Calculated properties

DFT (r2SCAN) predicts that MgPd2Al [#123] has an atomic volume of 15.0 Å³ per atom.